According to HSE06+TS (on r2SCAN+D4's structures), Hg2OCl2 (P-1, triclinic) (scheme: MBD-FI, parts: layers) has an E_exf (HSE06+TS) of 18.9 meV Å⁻². At the DFT-r2SCAN level, the (001) surface of Th3Ni8Ge8 (I4/mmm) (remark: on (001), O next to Ge, H to Ni) shows a r2SCAN H2O(g) dissociative chemisorption barrier of 0.78 eV, a r2SCAN H2O* dissociation barrier of 0.95 eV, an E_TS for H2O dissociation in r2SCAN of 0.78 eV and a r2SCAN final-state (FS) energy of H2O split into neighbouring adsorbates of -0.18 eV. At the BEEF-vdW, on RPBE's structures level, a (0001)-oriented D019 WIr3 surface (P6_3/mmc, hexagonal) (slab: large) shows an O adsorption energy (BEEF-vdW) of -0.89 eV, a ΔE_CO* (BEEF-vdW) of -1.66 eV and a ΔE_O* − ΔE_CO* (BEEF-vdW) of 0.77 eV. At the r2SCAN+U level, Co2Mn4O11 (P-1) shows an O vacancy formation energy E_vac at the surface of 0.96 eV. According to DFT-r2SCAN, a (102)-oriented YPtAu2 surface (Pmmn, orthorhombic) has a specific surface energy of 1.20 J/m². At the r2SCAN+rVV10 level, a (11-2)-oriented LaReO4F2 surface (P2_1/c, monoclinic) shows a specific surface energy of 0.53 J/m². According to DFT-HSE06, CaAs2O6 (P-31m, trigonal) has a heat of formation of -1.83 eV/atom. According to DFT-r2SCAN, Cu2As (P4/nmm) has a heat of formation of 0.00 eV/atom.